## SrTe$_{2}$F$_{11}$ (Ibam)
DFT (r2SCAN) results
total magnetic moment per atom: 0.00 μB/atom

## VBa$_{2}$H$_{6}$ (Fm$\bar{3}$m)
DFT (r2SCAN) results
total magnetic moment per atom: 0.00 μB/atom

## LiBaPu2N4 (Cmcm)
DFT (r2SCAN) results
total magnetic moment per atom: 0.88 μB/atom

## CoMn$_{3}$ (I4/mmm)
DFT (r2SCAN) results
total magnetic moment per atom: 1.22 μB/atom

## Hf6CrIn2 (P-62m)
DFT (r2SCAN) results
total magnetic moment per atom: 0.00 μB/atom

## Nb4VRu (P4/mmm)
DFT (r2SCAN) results
total magnetic moment per atom: 0.00 μB/atom

## PuAg$_{2}$CaCl$_{8}$ (P2/m)
r²SCAN+U results
total magnetic moment per atom: 0.00 μB/atom

## Cu$_{4}$O$_{9}$P$_{2}$ (P$\bar{1}$)
DFT (r2SCAN) results
total magnetic moment per atom: 0.00 μB/atom